Computed values

[r2SCAN] CaNi5N4 (P4/mmm): net magnetization = 0.00 Bohr magnetons per atom